According to HSE, Mg3ZnSeTe3 in Cm (-1.5% biaxial strain in the (100) plane) has a theoretical band gap of 2.52 eV.

According to r²SCAN, CaScZn4 in F-43m, no. 216 has a theoretical band gap of 0.00 eV.